First-principles data

HoRh2H2 in P6/mmm
functional: r2SCAN
E_f: -0.55 eV per atom

Pb2MgF6 in Aea2
functional: PBE
density: 6.82 g/cm³
E_hull (compound itself excluded from the hull): 23 meV atom⁻¹
atomization energy per atom: 4.32 eV per atom

HfZr2B6 in P6/mmm
functional: r2SCAN
bulk modulus K: 248 GPa

Co2V3O10 in P-1
functional: r2SCAN
density: 5.20 g/cm³
E_hull (compound itself excluded from the hull): 100 meV atom⁻¹
atomization energy per atom: 5.50 eV per atom
total DOS at the Fermi energy: 0.08 per eV per atom